First-principles data

At the r2SCAN ΔSCF level, F on O's site next to interstitial H in α-SnO [P4/nmm] (charge +2, atom: Sn with 3 O at 2.11 to 2.33 Å and 1 F at 2.48 Å, 2.5 Å from the defect) (remark: such values missed their lab check, which had only other elements) shows a Sn 3d XPS chemical shift relative to the defect-free host of 0.58 eV, an initial-state contribution to the Sn 3d core-level shift relative to the perfect crystal of 0.67 eV and a core-hole screening component of the tin 3d XPS chemical shift vs. the defect-free crystal of -0.09 eV.
According to PBEsol ΔSCF on r2SCAN geometries, S on O's site next to Sn on Hf's site in monoclinic HfO2 [P21/c] (charge 0, on the O site with 3 Hf at 2.04 to 2.14 Å, atom: Sn with 5 O at 2.01 to 2.20 Å and 1 S at 2.31 Å, part of the defect) (remark: such values missed their lab check, which had only other elements) has a Sn 3d core-level binding energy shift relative to substitutional Sn on the Hf site in charge state 0 of -0.22 eV.